Computed values

Calculations on a C atom (bonded to 3 H and Si; one of 3 alike) of intact adsorbed SiMe3(OMe) on amorphous HfO2 with 6.7 OH per nm² (coverage 0.84 per nm²) with r2SCAN ΔSCF on r2SCAN+rVV10 geometries (remark: not checked against measurements; one small patch, and a learned potential made the glass) yield an initial-state part of the C 1s shift (relative to C bonded to 3 H and Si in gaseous SiMe3(OMe)) of 0.30 eV.
With r2SCAN ΔSCF on r2SCAN+rVV10 geometries, we obtain for a C atom (in C12H10Co2O6; bonded to O and Co; one of 3 alike) of reacted dicobalt hexacarbonyl tert-butylacetylene (rearranged) on bare AlN(10-10) (coverage 0.59 per nm²) (remark: not checked against measurements; other products may be lower) an initial-state part of the C 1s shift (relative to C bonded to O and Co in gaseous CCTBA, a mean over 6 such atoms) of 0.30 eV.